Calculations on molybdenum trioxide (MoO$_3$) (space group C2) with rev-vdW-DF2 yield a magnetic moment per atom of 0.00 Bohr magnetons per atom. Calculations on intermetallic Rh$_6$Sn$_5$Bi (space group P$\bar{6}$) with DFT (r2SCAN) yield a cell volume per atom of 19.8 A^3/atom. With r2SCAN+rVV10, we obtain for magnesium sulfide (MgS) (space group P6$_3$/mmc) a shear modulus of 23 GPa and a modulus of elasticity of 62 GPa. With r2SCAN+rVV10, we obtain for S1 Te8 (space group C2) a computed band gap E$_g$ of 0.54 eV.